Crystal, Space group, Theory, Remark, Result
Ni2PdPtGe2, P4mm, DFT-r2SCAN, "metallic, and in good metals electrons carry most of the heat", electronic thermal conductivity by Wiedemann Franz at 300 K 51 W/(m K); bulk over shear modulus 3.61; longitudinal sound speed 4.76 km/s; transverse sound speed 2.14 km/s; mean sound speed 2.41 km/s; Debye temperature 302 K; minimum lattice thermal conductivity 0.89 W/(m K)
ordered Ba₀.₅Sr₀.₅Pd, "Pmc2₁, #26", DFT-r2SCAN, -, reflectance (450 nm) 41 %; reflectance (550 nm) 40 %; reflectance (633 nm) 44 %; reflectance (650 nm) 46 %
Mg3Fe3(AsO4)4, P21/c, r2SCAN+U, -, mean electron effective mass 0.45 electron masses
GdFe₆Ga₆, "Immm, #71", DFT-r2SCAN, -, field gradient Vzz (Gd) -7.51 ×10²¹ V/m²; field gradient's asymmetry (Gd) 0.08; quadrupole coupling size (Gd) 230 MHz; highest NQR line (Gd) 115 MHz
LaY2AlN, P4/mmm, DFT-r2SCAN, -, interband ε2 (3 eV) 8.6; interband ε2 (5 eV) 6.0
Gd₃AmZr₄O₁₄, "R-3m, #166", r2SCAN shifted to the HSE06 gap, -, refractive index at long wavelengths 1.97; electronic permittivity 3.88; refractive index at 589 nm 2.00; birefringence at long wavelengths 0.003; birefringence at 589 nm 0.002; Abbe number 51
DyTmO2(OH)2, Pm, DFT-r2SCAN, -, hole mass (along a) 0.88 m_e; hole mass (along b) 1.4 m_e; hole mass (normal to the ab plane) 16 m_e
FrBe₂F₅, "C2, #5", DFT-r2SCAN, -, electron density of states mass 0.50 m_e; effective density of conduction states at 300 K 8.9e+18 per cm³; distance to the next conduction band 2.12 eV; hole mass 7.6 m_e; hole density of states mass 14 m_e; effective density of valence states at 300 K 1.3e+21 per cm³
Au8Zn3, C2/m, DFT-r2SCAN, -, unscreened plasma energy of free electrons 7.44 eV; least unscreened plasma energy over polarisations 7.11 eV; plasmonic quality −ε1/ε2 at 633 nm 2.4; sunlight absorbed by an opaque piece 21 %; daylight through a 10 nm film 41 %; width of hyperbolic range 0.00 eV
CaLaGa₃O₇, "P2₁, #4", DFT-r2SCAN, -, "electrons per atom (filled shells, Ga 4p) 0.8; band centre from the valence band top (filled shells, Ga 4p) -2.88 eV; electrons per atom (filled shells, O 2p) 5.0; band centre from the valence band top (filled shells, O 2p) -1.71 eV"
Pu₃Au₄Zn₂, "C2/m, #12", DFT-r2SCAN, -, "sizes of spin moments (with spin-orbit coupling, Pu) 4.80 μB"
BiCrS₂, "R-3m, #166", DFT-r2SCAN, -, mean Bader basin volume (Bi) 31.0 Å³; mean Bader basin volume (Cr) 9.5 Å³; mean Bader basin volume (S) 23.6 Å³
MgV4O9, P4/n, DFT-HSE06, -, sizes of the largest moments within atomic spheres (V) 0.71 μB
Fe₇Ga₃, "C2/m, #12", DFT-r2SCAN, -, mean Bader charge (Fe) 0.05 e; mean Bader charge (Ga) -0.11 e
Ca(VO)₂(PO₄)₂·4H₂O, "P1, #1", r2SCAN+U, -, net magnetic moment 0.1 μB per atom
YRh₄Sn₃, "R-3m, #166", DFT-r2SCAN, -, interband ε2 (3 eV) 11; interband ε2 (5 eV) 8.5
Sr4BiPI2, P2/m, r2SCAN shifted to the HSE06 gap+SOC, -, refractive index at long wavelengths 2.46; electronic permittivity 6.04; refractive index at 589 nm 2.75; birefringence at long wavelengths 0.047; birefringence at 589 nm 0.243; onset of direct absorption at 1 per μm 1.46 eV
SrScZn₂, "P4/mmm, #123", DFT-r2SCAN, -, absorption of a small sphere in water (400 to 700 nm) 23 μm²/μm³; absorption of a small sphere in water (700 to 1350 nm) 7.2 μm²/μm³
Sc₃CoAl₃Ge₂, "P-62m, #189", DFT-r2SCAN, -, mean Bader basin volume (Sc) 11.4 Å³; mean Bader basin volume (Co) 27.7 Å³; mean Bader basin volume (Al) 10.3 Å³; mean Bader basin volume (Ge) 29.1 Å³
HfNiRhAu, "Pmmm, #47", DFT-r2SCAN, -, states at the Fermi level per eV per atom of its element (Hf 5d) 0.11; states at the Fermi level per eV per atom of its element (Ni 3d) 0.16; states at the Fermi level per eV per atom of its element (Rh 4d) 0.032; states at the Fermi level per eV per atom of its element (Au 5d) 0.026
CsTmS₂, "P6₃/mmc, #194", DFT-HSE06, 4f levels left out, calculated band gap 3.1 eV
NbFe₂B₄, "Immm, #71", DFT-r2SCAN, -, mean Bader charge (Nb) 1.49 e; mean Bader charge (Fe) 0.53 e; mean Bader charge (B) -0.64 e
Sr₂CoO₄, "P2₁/c, #14", DFT-HSE06, -, calculated band gap 3.0 eV
BaIn4Sn3, P4/mmm, DFT-r2SCAN, -, nearest neighbours (Sn–Sn) 2.87 Å; nearest neighbours (In–In) 2.96 Å; nearest neighbours (In–Sn) 2.99 Å; nearest neighbours (Ba–In) 3.77 Å